Calculated properties

Task: estimate the Stillinger-Weber (force field) result for ordered CdS0.8Te0.2 (R3m, rhombohedral).
Answer: single-crystal elastic constant C44 32.24 GPa, Poisson's ratio (Voigt–Reuss–Hill average) 0.251, polycrystalline longitudinal sound velocity 4.505 km/s, polycrystalline transverse sound velocity 2.599 km/s and elastic-constant Debye temperature T_D 288.3 K

Task: estimate the PET-OMat-S (machine-learned potential) result for Pt4AgLiIn2 intermetallic (P4/mmm, tetragonal).
Answer: single-crystal elastic constant C44 59.71 GPa

Q: What does SevenNet-l3i5 (machine-learned potential) give for TiWPtAl (P4mm)?
A: The single-crystal elastic constant C44 is 91.28 GPa, the Poisson's ratio (Voigt–Reuss–Hill average) is 0.359, the polycrystalline longitudinal sound velocity is 4.793 km/s, the polycrystalline transverse sound velocity is 2.245 km/s and the elastic-constant Debye temperature T_D is 302.2 K.

Task: estimate the EAM (force field) result for Mg3Ag13 intermetallic (P4mm, tetragonal).
Answer: single-crystal elastic constant C44 37.25 GPa, Poisson's ratio (Voigt–Reuss–Hill average) 0.383, polycrystalline longitudinal sound velocity 3.720 km/s, polycrystalline transverse sound velocity 1.619 km/s and elastic-constant Debye temperature T_D 208.1 K